Q: What does HSE06+SOC give for In2GeSe in I-42d?
A: The thermopower of the undoped material at room temperature assuming DOS-proportional scattering is -666 uV/K, the thermopower of the undoped material at 600 K assuming DOS-proportional scattering is -288 uV/K and the thermopower of the undoped material at 900 K assuming DOS-proportional scattering is -170 uV/K.